DFT results

According to DFT-r2SCAN, ordered Sr0.25Ca0.75AuP in C2/m has an average distance from Sr to its 12 nearest neighbors of 3.235 angstrom and an average distance from Ca to its 12 nearest neighbors of 3.179 angstrom.
At the DFT-r2SCAN level, BaSr3Ag4P2As2 in Cm shows an average distance from Sr to its 12 nearest neighbors of 3.342 angstrom and an average distance from Ba to its 12 nearest neighbors of 3.406 angstrom.
According to DFT-PBEsol, ordered LiBa0.5Sr0.5P in Imm2 has an average distance from Sr to its 12 nearest neighbors of 3.264 angstrom.